Q: What does r²SCAN give for interstitial N at the asymmetric 52.2° grain boundary (3 -4 0)/(2 -11 10) (Σ75) in fcc Cu (site ranked 2 of 90 from the most stable by a learned potential, 1.04 solute atoms per nm²) (remark: may depend on the cell's size)?
A: The nearest-neighbor N-Cu distance (shortest) is 1.96 Å, the net Bader charge of the N solute atom is -1.18 e and the atomic volume of the N solute (Voronoi) is 8.6 Å3.